DFT results

## V monomer on W(100)
r2SCAN+rVV10 results
remark: the program warned about an electronic state; the slab's magnetism may be an artefact
nearest W neighbor distance at the minimum-energy binding site: 2.50 Å
had at the global-minimum site (zero at the clean surface's outermost atom): 1.36 Å
Bader charge q in the most favorable site: 0.30 e
absolute Hirshfeld spin moment of the adatom at its most stable site: 0.26 μB